Computed values

Ru3CoCu6Al2 (Cm), uniaxial strain ε = +3% along [010]
functional: DFT (PBEsol)
DOS near E_F (about ±0.4 eV): 0.717 states/eV per atom
spin polarisation in the vicinity of the Fermi level: -20.91 %
largest local spin magnetic moment μ_spin: 1.585 μ_B
E_strain: 2.794 meV atom⁻¹
uniaxial stress (+ tensile, − compressive): 2.695 GPa